First-principles data

| Formula | Symmetry | Case | Functional | Remark | Result |
|---|---|---|---|---|---|
| ordered RuAs<sub>1.5</sub>P<sub>0.5</sub> | No. 6 | - | PBEsol+DMFT | - | largest local d moment surviving at long times in the paramagnet 0.041 μ_B; max. d-shell μ<sub>inst</sub> 1.398 μ_B |
| Ca<sub>2</sub>Sb<sub>2</sub>O<sub>7</sub> | No. 227 | neutral Ca<sub>Sb</sub> center, calculated in a cell of 44 atoms | DFT-PBEsol | - | cell spin magnetic moment 3 μ_B; maximum spin magnetic moment on a single atom 0.485 μ_B |
| MnVSn2Se8 | P-1 | - | r2SCAN+rVV10 | not the ground state | magnetic moment per atom 0.35 μB/atom |
| ordered Zr<sub>0.5</sub>Ti<sub>0.5</sub>Fe | No. 123 | (1 1 0)-oriented surface, 10.7 Å slab | DFT (r2SCAN) | doubtful | DOS within ~0.2 eV of E<sub>F</sub> 0.786 states/eV per atom; spin polarisation near the Fermi level -40.60 %; maximum spin magnetic moment on a single atom 2.442 μ_B |
| W<sub>2</sub>Al<sub>5</sub> | No. 127 | (1 0 0)-oriented surface, 4.6 Å slab | PET-OMat-S (machine-learned potential) | - | γ<sub>surf</sub> 1.89 J/m2 |
| ZrNb<sub>2</sub>N<sub>3</sub> | No. 155 | neutral Zr<sub>Nb</sub> center (site 2 of 2), 48-atom supercell, elemental reference states | hybrid DFT (HSE06) | doubtful: it includes the strain energy of another functional's geometry | defect formation enthalpy ΔH<sub>f</sub> -1.10 eV |
| CaAu3Al7 | R-3c | neutral Ca vacancy, 44-atom cell | DFT-PBEsol | - | DOS within ~0.4 eV of E<sub>F</sub> 0.351 states/eV per atom |
| H2HgNCl | Pmma | - | SG4 | doubtful: it includes the strain energy of another functional's geometry | formation energy per atom -0.36 eV/atom |